Computed values

a-HfO2 with a surface OH coverage of 6.7 per nm², reaction O-H* + Hf(NMe2)4 → O-Hf(NMe2)3* + HNMe2 (Hf(NMe2)4 = tetrakis(dimethylamido)hafnium) at a full inhibitor layer of pyrrole (bound by pyrrole + OH* → C4H4N* + H2O; 3.3 per nm²), less one molecule per cell,, in-plane cell area 1.19 nm² / optB88-vdW//r2SCAN+rVV10 (remark: not checked against measurements; one patch of a glass that a learned potential made; the top may be a constrained point on the way into the layer) / activation barrier (from the adsorbed state) 0.28 eV